[PET-MAD-S 1.6 (machine-learned potential)] Hf5Au (C2/m) (remark: without LO-TO splitting): maximum zone-center phonon frequency (no LO-TO splitting) = 143 cm-1
[PBEsol] VPd5As (P4/mmm) (remark: without LO-TO splitting): maximum zone-center phonon frequency (no LO-TO splitting) = 250 cm-1
[PET-OMat-S (machine-learned potential)] Ca2WO4 (I4/mmm) (remark: without LO-TO splitting): maximum zone-center phonon frequency (no LO-TO splitting) = 692 cm-1
[PET-MAD-S 1.6 (machine-learned potential)] HfCuGa2 (Cmcm) (remark: without LO-TO splitting): maximum zone-center phonon frequency (no LO-TO splitting) = 261 cm-1